We ran AM05 on chalcopyrite MgGeSb2 and found that its energy of formation is 0.0 eV/atom.